Q: What does DFT-r2SCAN give for the ZrPd6Au2(100) surface [C2/m] (8.4 Å thin film)?
A: The specific surface energy is 1.62 J/m^2.

Q: What does r2SCAN+SOC give for Sc substituting for Rh in B2 RhAl [Pm-3m] (1 in 16)?
A: The D(E) averaged from about 0.4 eV below to about 0.4 eV above EF is 0.338 states/eV per atom.

Task: estimate the DFT-r2SCAN result for neutral antisite Co on the Fe sublattice (CoFe) (next to 2 Co and 6 Fe) in Fe8Co [I4/mmm] (Fe-rich limit, 27-atom supercell).
Answer: formation enthalpy 0.23 eV

Q: What does DFT-r2SCAN give for the ordered Cs0.5Rb0.5BiS2(100) surface [C2] (7.8 Å thin film)?
A: The specific surface energy is 0.17 J/m^2.

Task: estimate the rev-vdW-DF2 result for the neutral Se vacancy (VSe) (next to 3 Ti) in TiMo3Se2Te6 [P3m1] (36-atom supercell, elemental reference states) (remark: doubtful: a reported test of magnetic order or of stability may not show what is said of it).
Answer: formation enthalpy 1.15 eV

Q: What does WC give for the Cu8Al(110) surface [I4/mmm] (10.8 Å thin film)?
A: The calculated band gap is 0.00 eV.

Q: What does r2SCAN+SOC give for the La5SnTe4(110) surface [I4/m] (14.4 Å thin film)?
A: The calculated band gap is 0.00 eV.

Task: estimate the DFT-PBEsol result for the neutral Cs vacancy (VCs) in CsAgF3 [Cmmm] (30 atoms per supercell).
Answer: D(E) averaged from about 0.4 eV below to about 0.4 eV above EF 0.240 states/eV per atom

Q: What does r2SCAN+rVV10 give for a neutral Se vacancy (next to 2 Ti and 1 W) in W2TiMoSe8 [Pmm2] (24-atom cell) (remark: doubtful: the average over energy may be far from the value at the Fermi level itself, and can even change the other way)?
A: The D(E) averaged from about 0.4 eV below to about 0.4 eV above EF is 0.156 states/eV per atom.

Task: estimate the HSE06+D3(BJ) result for As at the Se position (AsSe) (site 4 of 7) in ordered Hf0.4Zr0.6Se1.4Te0.6 [P1] (1 out of 14).
Answer: ΔE_sub 1.90 eV

Q: What does DFT-HSE06 give for BaTiO3 (barium titanate) [C2221]?
A: The calculated max. energy gap near EF is 3.602 eV and the calculated occupied-unoccupied gap is 3.602 eV.
Experiment gives BaTiO3 (tetragonal, P4mm) a band gap of 3.3 eV.

Q: What does DFT-r2SCAN give for Au substituting for Si in 2H-SiC [P63mc] (1 in 36)?
A: The a-axis lattice constant is 3.087 Å, the lattice parameter c is 5.073 Å, the average nearest-neighbor distance at the 4-coordinate dopant site is 2.128 Å and the volume change per atom is 1.281 %.

Q: What does DFT-PBEsol give for the GeSi5(10-11) surface [R32] (d_slab = 11.1 Å, hydrogen termination)?
A: The electron affinity (EA) is 3.53 eV.

Q: What does DFT-PBEsol give for the (110) surface of InGaAs2 [I-42d] (6.2 Å film)?
A: The valence band maximum below the vacuum level is 5.00 eV.

Q: What does TM give for CaRuGa2 [R-3m]?
A: The calculated band gap is 0.00 eV.

Q: What does DFT (LDA) give for YPtSn [P-62m] (remark: doubtful: it includes the strain energy of another functional's geometry)?
A: The ΔHf is -1.15 eV per atom.

Task: estimate the TM result for W at the Pd position (WPd) (4-fold site) in Pd2Si (palladium silicide) [P31m] (1 out of 18).
Answer: ΔE_sub 2.98 eV

Task: estimate the DFT-r2SCAN result for the Bi2Se2Te(100) surface [Immm] (6.4 Å thin film).
Answer: mean distance to the closest neighbouring atom 2.871 Å, film thickness t from the outermost nuclear positions 4.684 Å and minimum nearest-neighbour distance 2.740 Å

Q: What does r2SCAN+D3(BJ)-ATM give for the BaCuGa3(100) surface [I4mm] (4.4 Å thin film)?
A: The D(E) averaged from about 0.2 eV below to about 0.2 eV above EF is 0.738 states/eV per atom.

Q: What does DFT-r2SCAN give for Y3Au2Zn3 [Cmcm]?
A: The calculated band gap is 0.00 eV.

Task: estimate the DFT-PBEsol result for the Fe6Ge2P(10-10) surface [P-62m] (5.5 Å thin film).
Answer: net magnetic moment μ 1.35 μB/atom

Task: estimate the DFT-HSE06 result for Cl substituting for Te in Ga2Se2Te [I41md] (1 in 8) (remark: doubtful: it includes the strain energy of another functional's geometry).
Answer: ΔE_sub 0.56 eV

Task: estimate the rSCAN result for the neutral Zr vacancy (VZr) (next to 4 Mg and 8 Zr) in MgZr3 [P4/mmm] (Mg-rich limit, 36-atom supercell) (remark: doubtful: it includes the strain energy of another functional's geometry).
Answer: formation enthalpy 2.00 eV

Q: What does MN12-SX give for Au at the Ag position (AuAg) in BaAg2F8 [I422] (1 out of 6)?
A: The calculated max. energy gap near EF is 4.183 eV and the calculated occupied-unoccupied gap is 4.183 eV.